We ran PBEsol on HSE06 geometries on Ti_Si in beta-Si₃N₄ (charge -2, spin 1, about Cs symmetry, nucleus: Si with 4 N at 1.72 to 1.74 Å, 4.66 Å from the atom with the most spin) (remark: the isotropic part lacks core polarization) and found that its Si-29 contact hyperfine constant is -18.3 MHz and its anisotropic ²⁹Si hyperfine constant b (A∥ = a + 2b) is -0.75 MHz.